Computed values

In$_{2}$Ga$_{2}$AlAs$_{5}$ (space group I$\bar{4}$m2), Zn$_\text{In}$ defect, 1/6 substitution
functional: DFT-PBEsol
remark: doubtful: it relaxed to a cell whose proportions differ from the given one's by over 8%
energy of substitution: 0.48 eV

ScFe2CP (space group Cmcm), Mn substituting for Sc, 1 in 6
functional: DFT-PBEsol
energy of substitution: 3.61 eV

Hf$_{3}$Te$_{2}$ (space group I4/mmm), Co$_\text{Hf}$ defect (10-fold site), 1/15 substitution
functional: DFT-HSE06
remark: doubtful: it includes the strain energy of another functional's geometry
energy of substitution: 0.46 eV

La$_{6}$SiGe$_{2}$Se$_{3}$ (space group P$\bar{1}$), Sn$_\text{Ge}$ defect, 1/6 substitution
functional: DFT-r2SCAN
energy of substitution: 0.52 eV

La$_{2}$Ni$_{4}$GeP$_{3}$ (space group Cmm2), Se$_\text{P}$ defect (site 3 of 3), 1/9 substitution
functional: GAM
remark: doubtful: it includes the strain energy of another functional's geometry
energy of substitution: 0.64 eV

MgYPt$_{2}$P$_{2}$ (space group P6$_{3}$/mmc), Lu$_\text{Y}$ defect, 1/6 substitution
functional: DFT-r2SCAN
energy of substitution: 0.39 eV

Zr4WZn3 (space group P4/mmm), Al substituting for Zn (next to 1 W, 5 Zn and 8 Zr), 1 in 12
functional: DFT-r2SCAN
energy of substitution: -0.43 eV

Mg$_{10}$Zn$_{3}$Ga$_{3}$ (space group P$\bar{6}$2m), Sn$_\text{Mg}$ defect (next to 3 Ga, 2 Mg and 3 Zn), 1/20 substitution
functional: PET-OMat-S (machine-learned potential)
energy of substitution: 0.42 eV